Computed values

Task: estimate the HSE06 on r2SCAN geometries result for an O atom (bonded to 4 Zn; 2.91 Å from the defect) at an O vacancy holding one H (charge -1; as H on metal; the missing O was bonded to 2 In and 2 Zn; nearest metals In at 1.6 Å, In at 1.9 Å, In at 2.5 Å, Zn at 2.5 Å and Zn at 2.8 Å) in amorphous In-Ga-Zn-O (In:Ga:Zn = 5:1:6) (remark: such values missed their lab check; a learned potential made the glass; it may ionize in a larger cell; metals trap two of the electrons, and in HSE06 such forms are almost never as stable as charge +1; includes a lasting rearrangement of the glass).
Answer: quadrupole coupling C_Q of ¹⁷O -1.27 MHz

Q: What does transition-state theory on rev-vdW-DF2//r2SCAN+rVV10 give for the reaction O-H* + Mo(cht)(CO)3 → O-Mo(CO)3(cht·H)* (Mo(cht)(CO)3 = tricarbonyl(cycloheptatriene)molybdenum) at a full inhibitor layer of acetic acid (bound by AcOH + OH* → C2H3O2* + H2O; 3.4 per nm²), less one molecule per cell, on a-SiO₂ with a surface OH coverage of 4.1 per nm² (cell footprint 1.45 nm², gas pressure set to 10 Pa) (remark: not checked against measurements; one patch of a glass that a learned potential made; the slab has a lower form; with estimated vibrations)?
A: The Arrhenius activation energy of the reaction from the adsorbed state (250 °C) is 1.06 eV, the log10 of the rate constant of the reaction from the adsorbed state in s⁻¹ (250 °C) is 1.3, the log10 of the reverse rate constant in s⁻¹ (250 °C) is 5.5 and the log10 of the forward rate per site in s⁻¹, ignoring the reverse reaction (250 °C) is -6.9.

Q: What does B2GP-PLYP-D3(BJ)//ωB97X-D3(BJ) give for the gas-phase dissociative electron attachment e⁻ + MgCl(NHtBu) → Mg(NHtBu)⁻ + Cl (remark: not checked against measurements)?
A: The thermochemical threshold energy at 0 K is 3.81 eV.

Task: estimate the hybrid DFT (HSE06) result for H interstitial defect in the vicinity of the monoclinic ZrO₂(001)/a-SiO₂ interface (d = 0.9 Å from interface 1 into a-SiO₂, bonding: 1 O (q = +1), 1 Si (q = -1)) (remark: one site in one model; includes a wider rearrangement of the stack; the H stays a proton, with its electrons on the stack's own atoms; its depth differs with its charge; this method missed its lab check).
Answer: effective correlation energy U (charge 0) -2.34 eV

Task: estimate the TASK on r2SCAN geometries result for 3C-SiC (F-43m) at a substitutional Al doping level of 4.5×10²⁰/cm³ (0.926% of C sites) (neutral dopants arranged periodically, fixed undoped r2SCAN cell, without spin-orbit interaction) (remark: not checked against measurements; one dopant per cell can't show mixed charge states).
Answer: number of free carriers per dopant in the host's bands 0.00

Task: estimate the transition-state theory on ωB97M-V//r2SCAN+rVV10 result for bis(ethylcyclopentadienyl)ruthenium adsorbed on OH-terminated 4H-SiC(0001) (one OH per surface Si atom) (cell footprint 0.98 nm², gas pressure set to 10 Pa) (remark: not checked against measurements; on the hexagonally stacked one of this polytype's two terraces).
Answer: log10 of the equilibrium fractional coverage by the intact molecule, ignoring reactions (250 °C) -5.9

Task: estimate the B2GP-PLYP-D3(BJ)//ωB97X-D3(BJ) result for the gas-phase dissociative electron attachment e⁻ + SbCl2(OMe) → SbCl2 + OCH3⁻ (remark: not checked against measurements).
Answer: thermochemical threshold energy at 0 K 1.65 eV

Q: What does r2SCAN+rVV10//rev-vdW-DF2 give for Ir(acac)3 adsorbed on Ir(111) precovered with 1.9 acac per nm² (1.61 nm² cell, acac: acetylacetonate) (remark: the same calculation in rev-vdW-DF2 missed its lab check on clean surfaces)?
A: The adsorption energy (negative if bound) is -1.33 eV.

Q: What does DD-RSH-CAM give for a Sn_S center in wurtzite cadmium sulphide (remark: this charge state isn't settled)?
A: The distance from the Sn atom to its nearest neighbour, S (charge +4) is 2.60 Å, the displacement of the Sn atom from the lattice site (charge +4) is 1.81 Å, the distance from the Sn atom to its nearest neighbour, S (charge +2) is 2.51 Å, the displacement of the Sn atom from the lattice site (charge +2) is 2.19 Å, the distance from the Sn atom to its nearest neighbour, Cd (charge +1) is 2.93 Å and the displacement of the Sn atom from the lattice site (charge +1) is 0.05 Å.

Task: estimate the HSE06-D3//r2SCAN+rVV10 result for tBuNH2 adsorbed on hydroxylated anatase TiO2(001), with 4.7 terminal OH per nm² (molecular adsorbate, areal density 0.78 nm⁻²) (remark: not checked against measurements; the real surface's reconstruction is left out; at best metastable, as a reacted form is lower in r2SCAN+rVV10).
Answer: adsorption energy (negative if bound) -1.24 eV

Task: estimate the r2SCAN+rVV10 result for the reaction MoF6 → MoF5* + F* (opening one of the surface's Si-N bonds) on amorphous Si₂N₂O surface model with NH₂, OH and NH groups at respective areal densities of 1.7, 3.4 and 3.4 nm⁻² (lateral cell area: 1.18 nm²) (remark: its edge-sharing tetrahedra may be unusually reactive; one patch of a glass that a learned potential made; the slab has a lower form).
Answer: length of the new Mo-N bond in the product 1.91 Å and length of the new F-Si bond in the product 1.59 Å

Q: What does rev-vdW-DF2//r2SCAN+rVV10 give for the reaction SiH2CH3* → SiH* + CH4(g) (elimination from an adsorbed fragment; the group's CH3 leaves with one of its own H atoms) at the two atoms of one dimer (Ge-SiH2CH3 and Ge-H) on Ge(001)-(2×1) with all other surface sites capped by H (2.56 nm² slab cell) (remark: not checked against measurements)?
A: The reaction energy (to the separated products) is 1.54 eV, the reaction energy (to the adsorbed products, before desorption) is 1.40 eV and the desorption energy of the gaseous product is 0.14 eV.

Task: estimate the DFT-PBEsol result for Al on Ta's site in Ta (Im-3m) (remark: this method missed its lab check).
Answer: relaxation volume -1.8 Å³, slope of the formation energy with tensile biaxial strain in the (110) plane 22 meV/% and slope of the formation energy with tensile strain under uniaxial stress along [100] 6 meV/%

Task: estimate the DFT (r2SCAN) result for brittle cleavage along a (111) sheet of Bi solutes occupying Si lattice sites in silicon (Fd3̄m) (Bi coverage 1.95 atoms nm⁻² or 1 per 4 primitive 1×1 cells, no net cell charge, cleavage through a 2.36 Å interlayer gap).
Answer: largest atomic magnetic moment (at a rigid opening of 1.4 Å) 0.18 μB, largest atomic magnetic moment (at a rigid opening of 2.2 Å) 0.25 μB and largest atomic magnetic moment (rigidly separated, far apart) 0.26 μB

Q: What does transition-state theory on ωB97M-V//PBE0-D3(BJ) give for the gas-phase reaction Ge(OtBu)4 + H2O → Ge(OH)(OtBu)3 + tBuOH (remark: not checked against measurements; the barrier from the reactants' complex may be much higher)?
A: The log10 of the rate per molecule in s⁻¹ under 100 Pa of the co-reactant (200 °C) is -7.3, the log10 of the rate per molecule in s⁻¹ under 100 Pa of the co-reactant (300 °C) is -5.6 and the log10 of the rate per molecule in s⁻¹ under 100 Pa of the co-reactant (400 °C) is -4.4.

Task: estimate the DD-PBE0 result for interstitial O in amorphous InGaZnO4 (at a site where it rests at charge 0 as a peroxide ion, with O bonded to Ga at 1.88 Å, Zn at 2.07 Å, and O bonded to Zn at 2.00 Å, Zn at 2.22 Å) (remark: a learned potential made the glass; not checked against measurements, and a related check on crystals missed; a single hole may be bound too weakly; one site in one model; includes a lasting rearrangement of the glass).
Answer: transition level below conduction band (-1/-2) 1.93 eV and transition level above valence band (-1/-2) 1.60 eV

Q: What does PBEsol on rescaled r2SCAN geometries give for a freestanding 1.18 nm thick membrane with (001) surface orientation, made of niobium arsenide (I4₁md) (thickness: 8 atomic layers, termination: asymmetric (Nb on top), top-side adsorbate: ordered Cl at 8.3 atoms/nm², temperature: 300 K, transport axis: in-plane <100> with the lower conductance) (remark: not checked against measurements)?
A: The ballistic conductance per width is 3.94 G₀/nm, the ballistic conductance per cross-sectional area is 0.261 ×10¹⁵ S/m², the ratio to the bulk's ballistic conductance per area is 4.81, the ratio to the bulk's conductivity (at the same constant relaxation time) is 2.93 and the ratio to the clean film's ballistic conductance (along the same crystal direction) is 0.714.

Q: What does rev-vdW-DF2 on r2SCAN+rVV10 geometries give for the reaction Si-O + H2O → Si-OH + H-O of one molecule with one Si-O bond in amorphous SiO_x network with stoichiometry x = 1.5 (represented by Si₄₄O₆₆) (at one Si–O bond (1.64 Å) chosen for its low-lying transition state, where the attacked Si has 3 O and 1 Si neighbors and the leaving O has 2 Si neighbors and a bond angle of 141°) (remark: barely checked against measurements; the glass is a bond-switching model; probably about 0.2 eV too low, to judge by coupled cluster on molecules)?
A: The transition-state energy (relative to the free gas and the empty glass) is 0.39 eV and the activation barrier (from the molecule's lowest state beside the bond) is 0.75 eV.

Task: estimate the HSE06 ΔSCF on r2SCAN geometries result for the Hᵢ-Ti_Hf complex in monoclinic hafnia (charge +1, atom: Hf with 7 O at 2.06 to 2.21 Å and 1 H at 2.46 Å, 2.5 Å from the defect) (remark: such values missed their lab check, which had only other elements; the frozen core may make Hf's shifts 10 to 20% too large).
Answer: core-level Hf 4f binding-energy shift (relative to the perfect crystal) 0.43 eV

Q: What does rev-vdW-DF2 give for HCOO on W(110)?
A: The shortest bond from adsorbate O to surface W is 2.06 Å, the shortest bond from adsorbate C to surface W is 2.23 Å, the O-C bond length within the adsorbate is 1.45 Å and the C-H bond length within the adsorbate is 1.10 Å.

Q: What does RPBE on r2SCAN+rVV10 geometries give for one Sr atom on free-standing graphene with a Stone-Wales defect (remark: the same calculation in r2SCAN+rVV10 missed its lab check)?
A: The binding energy (at its deepest site, against the free atom, positive if bound) is 1.40 eV, the energy relative to the free atom (at the transition state for passing through) is 8.51 eV, the energy relative to an adatom on the pristine sheet (at its deepest site) is -1.03 eV and the energy relative to an adatom on the pristine sheet (at the transition state for passing through) is 8.88 eV.

Q: What does r2SCAN-D4//ωB97X-D3(BJ) give for the gas-phase ion-pair formation e⁻ + ZrF4(thf) → ZrF3(thf)⁺ + F⁻ + e⁻ (thf: tetrahydrofuran) (remark: not checked against measurements)?
A: The thermochemical threshold energy at 0 K is 8.95 eV.

Q: What does rev-vdW-DF2 give for CH₃CH₂O on Ru(0001)?
A: The net Bader charge on the adsorbate is -0.46 e, the work function change on adsorption (one adsorbate per 1.02 nm²) is -0.72 eV and the highest harmonic wavenumber of the adsorbate is 3012 cm-1.

Task: estimate the transition-state theory on RPBE with r2SCAN+rVV10's prefactor result for a single Cu adatom on Ag(1 ML, pseudomorphic)/Mo(110) (remark: not checked against measurements; the clean slab's structure differs between functionals; the added element's arrangement is assumed; the prefactor is assumed, and may be tenfold off).
Answer: rate per path of exchange with a surface atom (25 °C) 3700 s⁻¹, rate per path of exchange with a surface atom (100 °C) 220000 s⁻¹, rate per path of exchange with a surface atom (250 °C) 2.2e+07 s⁻¹ and rate per path of exchange with a surface atom (400 °C) 2.9e+08 s⁻¹

Q: What does RPBE give for ordered Sc-for-Ga substitution (1 per 6 Ga sites) in gallium nitride (P6₃mc) (hexagonal wurtzite, P31m-symmetric Ga₅ScN₆ simulation cell with no net charge)?
A: The mean lattice constant a (of the host's cell) is 3.300 Å and the mean lattice constant c (of the host's cell) is 5.305 Å.

Task: estimate the r2SCAN+rVV10 result for an MFM capacitor at V = 0 (film: Pca21 Hf₀.₅Zr₀.₅O₂ (001), both electrodes: TaC (111) with Ta termination) (8-cation-layer ordered-alloy film, NaCl-type TaC coherently strained to it, single domain, atomically abrupt interfaces, cubic fluorite as the polarization reference) (remark: this method missed its lab check; includes any change in the interface's bonding).
Answer: change in the electron barrier on polarization switching (pointing away from the electrode minus toward it) -0.58 eV, change in the electron barrier on polarization switching (pointing away from the electrode minus toward it, scaled to a thick film) -0.51 eV and effective screening length -0.041 Å

Q: What does hybrid DFT (HSE06) give for an O vacancy with added F near the interface of amorphous Al2O3 on amorphous InGaZn4O7 (0.2 Å into the amorphous Al2O3 from interface 1) (remark: one site in one model; a nearby site is lower; a lower state of another sort isn't counted; a lower structure may be missing; not checked against measurements)?
A: The binding energy (positive if bound) relative to interstitial F 7.0 Å into the amorphous InGaZn4O7 (Fermi level at the VBM of amorphous InGaZn4O7) is -1.12 eV, the binding energy (positive if bound) relative to interstitial F 7.0 Å into the amorphous InGaZn4O7 (Fermi level at mid-gap of amorphous InGaZn4O7) is 1.36 eV and the binding energy (positive if bound) relative to interstitial F 7.0 Å into the amorphous InGaZn4O7 (Fermi level at the CBM of amorphous InGaZn4O7) is 1.44 eV.

Task: estimate the rev-vdW-DF2 with spin-orbit coupling result for 3R-stacked bilayer WS₂ (AbA BcB) (bottom-up stacking notation, uppercase anions, clamped-ion calculation with symmetric dual-gate doping and 300 K carriers) (remark: not checked against measurements).
Answer: share of the carriers on layer 1 from the bottom with 0.3×10¹³ electrons per cm² 0.62, share of the carriers on layer 2 from the bottom with 0.3×10¹³ electrons per cm² 0.38, share of the carriers on layer 1 from the bottom with 1×10¹³ electrons per cm² 0.60, share of the carriers on layer 2 from the bottom with 1×10¹³ electrons per cm² 0.40, share of the carriers on layer 1 from the bottom with 3×10¹³ electrons per cm² 0.58 and share of the carriers on layer 2 from the bottom with 3×10¹³ electrons per cm² 0.42

Q: What does DD-PBE0 on r2SCAN+rVV10 cells give for amorphous SiO2 with one OH group to six Si (remark: the glass is a bond-switching model)?
A: The calculated gap with tail states is 10.59 eV.

Task: estimate the r2SCAN-D4//ωB97X-D3(BJ) result for the gas-phase dissociative electron attachment e⁻ + Zr(OtBu)3 → Zr(OtBu)2 + OtBu⁻ (remark: not checked against measurements).
Answer: thermochemical threshold energy at 0 K 3.46 eV

Task: estimate the transition-state theory on r2SCAN+rVV10 (no better than guessing on published processes) result for the initial uptake of Mo(CO)6 after the inhibitor pyrrole (100 Pa; a full layer wherever it stays) on bare Mo(110) versus amorphous Si₃N₄ with 4.3 NH₂ and 4.3 NH per nm² (precursor gas at 10 Pa) (remark: this method missed its lab check on sticking probabilities; first steps on ideal surfaces, not a film's selectivity; one patch of a glass that a learned potential made; the slab has a lower form; this approach missed its lab check on selectivity; uptake on Mo(110) may be too low; uptake on Si3N4 is rough).
Answer: log10 of the uptake rate on Mo(110) over that on Si3N4 (150 °C) -0.1, log10 of the uptake rate on Mo(110) over that on Si3N4 (250 °C) -0.7 and log10 of the uptake rate on Mo(110) over that on Si3N4 (350 °C) -1.1

Q: What does binary-encounter-Bethe (BEB) theory on Hartree-Fock orbitals with an ωB97M-V threshold give for gaseous AlHCl (name: chlorohydridoaluminium) (remark: not checked against measurements)?
A: The electron-impact ionization rate coefficient (Maxwellian electrons, kT = 2 eV) is 4e-16 m³/s, the electron-impact ionization rate coefficient (Maxwellian electrons, kT = 3 eV) is 2.5e-15 m³/s, the electron-impact ionization rate coefficient (Maxwellian electrons, kT = 5 eV) is 1.3e-14 m³/s and the electron-impact ionization rate coefficient (Maxwellian electrons, kT = 10 eV) is 6e-14 m³/s.